{"compound": "monoclinic HfO2", "space_group": "P21/c", "system": "Mo on Hf's site, net spin 1 μB at charge +1 and 2 μB at charge 0", "method": "r²SCAN", "remark": "such values missed their lab check", "luminescence band width at 0 K for capture of an electron by the defect with charge +1 [eV]": 0.54}
{"compound": "4H-silicon carbide", "system": "Si monovacancy (V_Si), at a hexagonal (h) Si lattice site, total spin moment 2 μB in the 0 charge state and 3 μB in the -1 charge state, a metastable rather than ground state in the 0 charge state", "method": "r²SCAN", "remark": "may be a broken-symmetry spin state; such values missed their lab check", "luminescence band width at 0 K for capture of an electron by the defect with charge 0 [eV]": 0.31, "full width at half maximum of the emission band at 0 K for hole capture at charge -1 [eV]": 0.31}